Q: What does PBEsol + Landauer transport give for Al substituting for Si at the (113) twin boundary in C54 TiSi2 (1.4 solute atoms per nm², with a the shortest axis and c the longest) (remark: the same calculation in r2SCAN missed its lab check on pure metals' clean boundaries; may not be converged)?
A: The excess specific resistance relative to the clean boundary is 0.050 fΩ m², the area-specific resistance is 1.71 fΩ m², the mean electron reflection probability is 50.6 % and the Landauer G/A is 0.2963 ×10¹⁵ S/m².

Task: estimate the LDA result for HfO2:Ce (6.25 cat%) in the monoclinic P21/c phase (lattice-matched to the polar phase's (001) plane under +3% biaxial strain, own minimum-energy orientation, cation disorder from a single Hf30Ce2O64 SQS) (remark: not checked against measurements).
Answer: ⟨ε^S⟩, static relative permittivity 18.7, static permittivity normal to the film at fixed strain, with its long axis in the film's plane and its twofold axis in the film's plane 20.8, ⟨ε∞⟩ 5.11, smallest principal value of εr^S (static) 16.0, ε2^S (static, ε1^S ≤ ε2^S ≤ ε3^S, principal values) 19.2 and highest principal component of the static clamped-strain permittivity 20.8